Simulation summary

Within CCSD(T)//ωB97X-D3(BJ), the gas-phase dissociation IrF4 → IrF3 + F (remark: not checked against measurements) is found to have a bond strength (BDE, 0 K) of 3.80 eV.
Within r²SCAN-D4//ωB97X-D3(BJ), the gas-phase dissociation TiCpCl → TiCl + Cp (remark: not checked against measurements) is found to have a bond strength (BDE, 0 K) of 4.44 eV.
Within PBE0-D3(BJ)//ωB97X-D3(BJ), the gas-phase dissociation TeMe → Te + CH3 (remark: not checked against measurements) is found to have a bond strength (BDE, 0 K) of 2.29 eV.
Within ωB97M-V//ωB97X-D3(BJ), the gas-phase dissociation SeHMe → SeMe + H (remark: not checked against measurements) is found to have a bond strength (BDE, 0 K) of 3.12 eV.
Within CCSD(T)//ωB97X-D3(BJ), the gas-phase dissociation In(OMe)2 → In(OMe) + OCH3 (remark: not checked against measurements) is found to have a bond strength (BDE, 0 K) of 1.12 eV.
Within r²SCAN-D4//ωB97X-D3(BJ), the gas-phase dissociation W(C2Me2)(CO)4 → W(C2Me2)(CO)3 + CO (C2Me2: 2-butyne) (remark: not checked against measurements) is found to have a bond strength (BDE, 0 K) of 2.03 eV.
the gas-phase dissociation SbH2(SiMe3) → SbH(SiMe3) + H was studied in PBE0-D3(BJ)//ωB97X-D3(BJ) (remark: not checked against measurements), where its bond strength (BDE, 0 K) equals 2.70 eV.
Within ωB97M-V//ωB97X-D3(BJ), the gas-phase dissociation SnMe3(OiPr) → SnMe2(OiPr) + CH3 (remark: not checked against measurements) is found to have a bond strength (BDE, 0 K) of 2.94 eV.
Within ωB97M-V//ωB97X-D3(BJ), the dissociation of gaseous (CuI)2 into its monomers (remark: not checked against measurements) is found to have a bond strength (BDE, 0 K) of 2.33 eV.
Within ωB97M-V//ωB97X-D3(BJ), the gas-phase dissociation AsH2Ph → AsHPh + H (remark: not checked against measurements) is found to have a bond strength (BDE, 0 K) of 2.94 eV.
PtF6 → PtF5 + F (gas phase) was studied in ωB97M-V//ωB97X-D3(BJ) (remark: not checked against measurements), where its bond strength (BDE, 0 K) equals 1.91 eV.
the gas-phase dissociation nPrSH → CH3CH2CHSH + H (parent molecule: 1-propanethiol) was studied in ωB97M-V//ωB97X-D3(BJ) (remark: not checked against measurements), where its bond strength (BDE, 0 K) equals 3.97 eV.
the gas-phase dissociation GeCl3(dmp) → GeCl3 + dmp (dmp: 3-dimethylaminopropyl) was studied in ωB97M-V//ωB97X-D3(BJ) (remark: not checked against measurements), where its bond strength (BDE, 0 K) equals 3.41 eV.
Within ωB97M-V//ωB97X-D3(BJ), the gas-phase dissociation TaCl4(dmae) → TaCl3(dmae) + Cl (dmae: 2-dimethylaminoethoxo) (remark: not checked against measurements) is found to have a bond strength (BDE, 0 K) of 3.81 eV.
Within B2GP-PLYP-D3(BJ)//ωB97X-D3(BJ), COS → CS + O (gas phase) (remark: not checked against measurements) is found to have a bond strength (BDE, 0 K) of 6.99 eV.
the gas-phase dissociation Mo(NtBu) → Mo + NtBu was studied in B2GP-PLYP-D3(BJ)//ωB97X-D3(BJ) (remark: not checked against measurements; a ground state's spin is unsure; spin-contaminated), where its bond strength (BDE, 0 K) equals 3.73 eV.
the gas-phase dissociation AlCl2(NHMe) → AlCl2 + NHMe was studied in B2GP-PLYP-D3(BJ)//ωB97X-D3(BJ) (remark: not checked against measurements), where its bond strength (BDE, 0 K) equals 4.25 eV.
the gas-phase dissociation AlCl3(NCMe) → AlCl3 + MeCN (NCMe: acetonitrile) was studied in PBE0-D3(BJ)//ωB97X-D3(BJ) (remark: not checked against measurements), where its bond strength (BDE, 0 K) equals 1.26 eV.
the gas-phase dissociation SiF2(NEtMe) → SiF2 + NEtMe was studied in r²SCAN-D4//ωB97X-D3(BJ) (remark: not checked against measurements), where its bond strength (BDE, 0 K) equals 2.14 eV.
the gas-phase dissociation SiMe3(O2CH) → SiMe2(O2CH) + CH3 was studied in CCSD(T)//ωB97X-D3(BJ) (remark: not checked against measurements), where its bond strength (BDE, 0 K) equals 3.94 eV.
Within r²SCAN-D4//ωB97X-D3(BJ), the gas-phase dissociation CF3SO3H → CF3SO2 + OH (parent molecule: trifluoromethanesulfonic acid) (remark: not checked against measurements) is found to have a bond strength (BDE, 0 K) of 3.51 eV.
Within ωB97M-V//ωB97X-D3(BJ), the gas-phase dissociation Zn(OH)(iPr-amd) → Zn(iPr-amd) + OH (iPr-amd: N,N'-diisopropylacetamidinato) (remark: not checked against measurements) is found to have a bond strength (BDE, 0 K) of 4.29 eV.
Within CCSD(T)//ωB97X-D3(BJ), bond scission in a free SiF2(OSiH3) molecule to form SiF2 and SiH3O (remark: not checked against measurements) is found to have a bond strength (BDE, 0 K) of 3.69 eV.
XeF3 → XeF2 + F (gas phase) was studied in r²SCAN-D4//ωB97X-D3(BJ) (remark: not checked against measurements), where its bond strength (BDE, 0 K) equals 0.50 eV.